DFT results

r2SCAN meta-GGA gives ScCsSe₂ in R3̄m a θ_D from the mean sound velocity of 250.0 K.
DFT (PBEsol) predicts that Ta5WNb6 in Immm has a θ_D from the mean sound velocity of 271.4 K.
DFT (PBEsol) predicts that GaB₂NP₂ in P3m1 (on the lattice of GaB2NAs2) has a θ_D from the mean sound velocity of 776.4 K.
DFT (PBEsol) gives CoPtAs in F4̄3m a θ_D from the mean sound velocity of 175.2 K.
r2SCAN meta-GGA predicts that TiRhCu₂Ni₂ in Imm2 has a θ_D from the mean sound velocity of 454.0 K.
r2SCAN meta-GGA gives MoNi2Ga in P4/mmm a θ_D from the mean sound velocity of 443.0 K.
DFT (PBEsol) predicts that TaS (tantalum monosulfide) in P6₃/mmc has a θ_D from the mean sound velocity of 401.5 K.
DFT (PBEsol) predicts that FeGa in Pm3̄m has a θ_D from the mean sound velocity of 469.7 K.
DFT (PBEsol) gives MgCu₂SiS₄ in I4̄2m a θ_D from the mean sound velocity of 371.8 K.
DFT (PBEsol) gives ZrCoSi₃ in Cmmm a θ_D from the mean sound velocity of 582.5 K.
PET-OMat-S (machine-learned potential) gives VAg₄ in C2/m a θ_D from the mean sound velocity of 229.6 K.
PET-OMAD-S (machine-learned potential) predicts that WZnAl₂ in I4̄m2 has a θ_D from the mean sound velocity of 444.0 K.
HSE06 hybrid DFT predicts that Sc₄BiSe₃ in Pmmm has a θ_D from the mean sound velocity of 319.6 K.
DFT (PBEsol) predicts that InB3SbAs3 in P1 has a θ_D from the mean sound velocity of 405.3 K.
DFT (PBEsol) predicts that Rb₂Ag₂HfSe₄ in C222 has a θ_D from the mean sound velocity of 161.0 K.
r2SCAN meta-GGA gives Y4AsP2Se in P2/m a θ_D from the mean sound velocity of 399.8 K.
DFT (PBEsol) gives Ba₃CoC₄ in C2/m a θ_D from the mean sound velocity of 224.6 K.
PET-OMat-S (machine-learned potential) gives NpN (neptunium mononitride) in P6₃mc a θ_D from the mean sound velocity of 251.9 K.
rev-vdW-DF2 predicts that InB₃N₄ in Cm has a θ_D from the mean sound velocity of 569.6 K.
SOGGA11 gives In3GaAs3Sb in Amm2 a θ_D from the mean sound velocity of 200.5 K.
DFT (PBEsol) gives BaSrSn₂Se₄ in P2/m a θ_D from the mean sound velocity of 230.7 K.
DFT (PBEsol) gives Ga₂Al₂PSb₃ in C2 (on the lattice of Ga2Al2AsSb3) a θ_D from the mean sound velocity of 296.8 K.
DFT (PBEsol) predicts that MgCdNi₄Ga₂ in Cmmm (remark: doubtful: it relaxed to a cell whose proportions differ from the given one's by over 8%) has a θ_D from the mean sound velocity of 294.4 K.
DFT (PBEsol) gives LaTiP2 in R-3m a θ_D from the mean sound velocity of 409.8 K.
HSE06 hybrid DFT predicts that WC-type tantalum(IV) carbide in P6̄m2 has a θ_D from the mean sound velocity of 482.5 K. Experiment gives TaC (NaCl type, Fm-3m) a Debye temperature of 459 K (298 K, diffraction, X-ray Debye-Waller factors).
DFT (PBEsol) predicts that ScGaAlN3 in P3m1 has a θ_D from the mean sound velocity of 807.2 K.
r2SCAN meta-GGA predicts that Mg₃Hg₂STe₄ in R3m has a θ_D from the mean sound velocity of 172.5 K.
r2SCAN meta-GGA predicts that ordered Mo₂Si₀.₅Ge₀.₅ in Pmc2₁ has a θ_D from the mean sound velocity of 349.5 K.
r2SCAN meta-GGA predicts that NbAs₂ (niobium diarsenide) in C2/m (started as C2) has a θ_D from the mean sound velocity of 453.7 K.
DFT (PBEsol) predicts that La2Rh4CoBi3 in P-4m2 has a θ_D from the mean sound velocity of 196.5 K.
r2SCAN meta-GGA predicts that Zr₃Bi₂Sn in Cmcm has a θ_D from the mean sound velocity of 243.4 K.
r2SCAN meta-GGA predicts that MgZnLa₂Ge₂ in Immm has a θ_D from the mean sound velocity of 295.0 K.